{"formula": "Mg2B", "sg": "P-3m1", "xc": "DFT (PBEsol)", "net magnetic moment [μB per atom]": 0.00}